Simulation summary

According to DFT-PBEsol, B substituting for Si (site 4 of 11) in Ge3Si11 (space group Imm2) (9.09% B) (remark: doubtful) has a net μ_spin per cell of 0.183 μB and a max. atomic spin moment ms of 0.026 μB.